First-principles data

Ba7SrPb4Ti4O24 in Pmm2 / DFT-HSE06 / theoretical VBM–CBM gap: 1.07 eV